Crystal & Space group & Case & Method & Mixing energy [meV/atom] & Interaction parameter [eV per shared site] & Density [g/cm³] & Volume above Vegard's law [%] \\
\hline
V$_{0.25}$Pd$_{0.75}$F$_3$ & C2/c & random alloy & r2SCAN+U & -6.9 & -0.146 & 4.81 & 1.0 \\
Hf$_{0.25}$Cr$_{0.75}$N & Fm$\bar{3}$m & random alloy & r²SCAN & 45.5 & 0.486 & 8.27 & 3.1 \\